First-principles data

formula, space group, case, method, remark, "mean change in bond length after relaxation, relative to the as-cut structure [%]", maximum wire width measured from nucleus to nucleus [Å]
ScAl, Pm-3m, "free-standing 1.36 nm diameter [110] nanowire, 36 atoms per repeat, as Al18Sc18", r²SCAN, "magnetic here, unlike the bulk, perhaps spuriously", -0.7, 12.4
tetragonal HfAl3, "I4/mmm, #139", "isolated [100] wire in vacuum, 1.49 nm in diameter,, D022 structure, 40 atoms per repeat, as Al30Hf10", r²SCAN, "partly reconstructed from the ideal cut; magnetic here, unlike the bulk, perhaps spuriously", -1.2, 14.3
cubic OsSi, "Pm-3m, #221", "isolated [100] wire in vacuum, 1.52 nm in diameter,, 42 atoms per repeat, as Os21Si21", r²SCAN, -, -0.8, 14.6